First-principles data

[r²SCAN+rVV10] Ta(110) bearing 0.8 terrace Cl per nm², etch step *TaO + *Cl → TaOCl(g) (the Ta is an adatom, and takes Cl from the terrace), surface area of 1.23 nm² per cell: Ta-Cl separation at the saddle point (bond formed in the reaction) = 3.28 Å, Ta–Cl distance at the saddle point, shorter of two bonds broken by the reaction = 2.52 Å, r‡(Ta-Cl), longer of two cleaved bonds = 3.45 Å, lower bound on the imaginary frequency of the transition state = 92 cm^-1